First-principles data

When MgZnO2 (space group P3m1) (-2.4% biaxial strain in the (0001) plane) is calculated with PET-OMat-S (machine-learned potential), the mean atomic volume is 11.9 Å3/atom.
We ran rVV10 on CaSe2 (space group I4/mmm, no. 139) (+1% uniaxial strain along [001]) and found that its mean atomic volume is 27.1 Å3/atom.
We ran GW (G0W0 from PBE) on LiTaO3 (space group Cmcm) and found that its calculated bandgap energy is 5.74 eV. Experiment gives LiTaO3 (R3c) a band gap of 4.7 eV.
When Ge2CO6 (space group C222) is calculated with r2SCAN+D3(BJ) (remark: doubtful), the hole effective mass m_h* harmonically averaged over directions is 3.342 m0.